{"compound": "CaSnCl4", "space_group": "C2/m", "method": "OFR2", "remark": "doubtful: it includes the strain energy of another functional's geometry", "E_f [eV atom⁻¹]": -1.77}